Pb2HgSn3Se6 in C2/m was studied in DFT-PBEsol, where its volume equals 26.6 Å^3/atom.
Li2PtH4 in I4/mmm was studied in DFT (LDA), where its volume equals 8.8 Å^3/atom.